DFT results

Task: estimate the r2SCAN result for a vacancy on the germanium sublattice (VGe) in alpha-quartz GeO2 (charge -4, atom: Ge with 5 O at 1.78 to 1.92 Å and 1 Ge at 2.69 Å, 1.9 Å from the defect).
Answer: ground-state partial charge on germanium from Bader analysis 2.49 e and shift in the QTAIM atomic charge of Ge from its value in the defect-free crystal -0.03 e

Q: What does r2SCAN give for the fluorine–fluorine complex (F(i)–F(i)) in Ge (at the measured lattice, charge 0, atom: Ge with 2 F at 1.94 to 2.15 Å and 3 Ge at 2.42 to 2.44 Å, 1.9 Å from the defect)?
A: The ground-state partial charge on germanium from Bader analysis is 0.62 e and the shift in the QTAIM atomic charge of Ge from its value in the defect-free crystal is 0.62 e.